DFT results

With DFT (r2SCAN), we obtain for Ca<sub>2</sub>LiMg<sub>11</sub>N<sub>12</sub>Sr<sub>3</sub>Y [Cm, #8] a mean atomic volume of 13.5 A^3/atom.
Calculations on Ir9HgSn8Bi2 [P-3m1] with DFT (r2SCAN) yield a mean atomic volume of 21.3 A^3/atom.
Calculations on Ge<sub>2</sub>N<sub>16</sub>Si<sub>9</sub>Ti [Pm, #6] with DFT (r2SCAN) yield a mean atomic volume of 11.0 A^3/atom.
With HSEsol, we obtain for In<sub>15</sub>PbS<sub>16</sub>Se<sub>8</sub> [Pm, #6] a mean atomic volume of 30.5 A^3/atom.
Calculations on FeSiTa<sub>4</sub> [P4/mcc, #124] with DFT (r2SCAN) yield a mean atomic volume of 16.0 A^3/atom.
With r2SCAN+rVV10, we obtain for Cl<sub>5</sub>Pu [C2/c, #15] a mean atomic volume of 28.4 A^3/atom.
With DFT (r2SCAN), we obtain for Ir<sub>2</sub>PTb [P2<sub>1</sub>/c, #14] (nonmagnetic calculation) a mean atomic volume of 17.1 A^3/atom.
Calculations on CaNa<sub>4</sub>Pd<sub>15</sub> [P4/mmm, #123] with BEEF-vdW yield a mean atomic volume of 17.2 A^3/atom.
Calculations on Bi<sub>3</sub>C<sub>4</sub>Ga<sub>2</sub>Ti<sub>8</sub> [R3m, #160] with DFT (r2SCAN) yield a mean atomic volume of 17.6 A^3/atom.
With HSE06+D3, we obtain for β-GeSe2 [P21/c] a mean atomic volume of 27.7 A^3/atom.
Calculations on Au<sub>2</sub>C<sub>2</sub>Nb<sub>3</sub>Tl [P3m1, #156] with r2SCAN+rVV10 yield a mean atomic volume of 15.4 A^3/atom.
With DFT (r2SCAN), we obtain for Ti2AlC MAX phase [P63/mmc] a mean atomic volume of 13.9 A^3/atom.
Calculations on AsNiP [Cc, #9] with DFT (r2SCAN) yield a mean atomic volume of 16.2 A^3/atom.
Calculations on Zr<sub>6</sub>C<sub>3</sub>Bi<sub>2</sub>H<sub>4</sub> [R-3m, #166] with DFT (r2SCAN) yield a mean atomic volume of 14.9 A^3/atom.
Calculations on Li8MgNi [P4mm] with DFT (r2SCAN) yield a mean atomic volume of 19.0 A^3/atom.
With hybrid DFT (HSE06), we obtain for Mg2ScTaO6 [R3] a mean atomic volume of 10.9 A^3/atom.